{"compound": "CdHg2S3", "space_group": "Imm2, no. 44", "system": "(010) slab", "method": "r²SCAN", "surface energy γ [J/m²]": 0.25}
{"compound": "Bi2OTe2", "space_group": "P4/nmm", "method": "HSE06+D3", "computed band-gap energy [eV]": 0.83}
{"compound": "La2Tc2U", "space_group": "C2/c, no. 15", "method": "r²SCAN+rVV10", "bulk elastic modulus [GPa]": 67}
{"compound": "GdLiSb2", "space_group": "P4/nmm, no. 129", "method": "r²SCAN", "largest local moment [μB]": 7.10, "saturation magnetization [T]": 0.00, "absolute DOS spin polarization at EF [%]": 0.00, "ferromagnetic stabilization energy relative to the lowest competing magnetic order [meV per magnetic atom]": -7}
{"compound": "CuPtS3Sb", "space_group": "P212121, no. 19", "system": "temperature: 300", "method": "HSE", "lattice thermal conductivity along the c axis at 300 K (BTE, HSE06) [W/mK]": 2.84}
{"compound": "AlIrY", "space_group": "P-62m, no. 189", "method": "Meep, on r²SCAN", "wire-grid PER at 193 nm [dB]": 16.8, "WGP transmission T (λ = 193 nm) [%]": 28}
{"compound": "Fe2IrSi", "space_group": "F-43m, no. 216", "method": "r²SCAN", "largest local moment [μB]": 3.02, "saturation magnetization [T]": 1.23, "absolute DOS spin polarization at EF [%]": 2, "ferromagnetic stabilization energy relative to the lowest competing magnetic order [meV per magnetic atom]": 172}
{"compound": "NaSn3Te4", "space_group": "Cmmm, no. 65", "method": "phonons alone in PBEsol, at 300 K", "electron mean free path λ (300 K) [nm]": 3.4}
{"compound": "CoFeNi3", "space_group": "Cmcm, no. 63", "method": "OFR2", "formation energy per atom [eV atom⁻¹]": -0.06}
{"compound": "CoFeSi", "space_group": "P-3m1, no. 164", "method": "r²SCAN", "formation energy per atom [eV atom⁻¹]": -0.35}
{"compound": "C4Er4U", "space_group": "C2/m, no. 12", "method": "r²SCAN", "atomic volume [Å^3/atom]": 17.5}
{"compound": "ordered MgSe0.5S0.5", "space_group": "P-4m2, no. 115", "method": "r²SCAN+rVV10", "εs": 6.4}
{"compound": "CoO6Y3", "space_group": "R-3, no. 148", "system": "(21-31) slab, no spin", "method": "r²SCAN", "surface energy γ [J/m²]": 1.33}
{"compound": "Ba3O6Te", "space_group": "R-3, no. 148", "method": "r²SCANh", "atomic volume [Å^3/atom]": 17.0}
{"compound": "Sc2GeAs", "space_group": "Cmcm", "system": "(111) surface", "method": "r²SCAN", "surface energy γ [J/m²]": 0.87}
{"compound": "ordered CuIn0.5Ga0.5S2", "space_group": "I-4, no. 82", "method": "TASK", "computed Eg^dir − Eg (TASK) [eV]": 0.00}